Simulation summary

r2SCAN predicts that spinel zirconium(IV) nitride has a Fröhlich α (electrons) of 0.816, an electron-polaron binding energy Eb of 61 meV, an electron polaron mass of 0.40 mₑ, a hole–LO-phonon Fröhlich coupling αh of 1.20, a polaronic binding energy of a hole of 90 meV and a polaron-renormalized hole effective mass of 0.89 mₑ.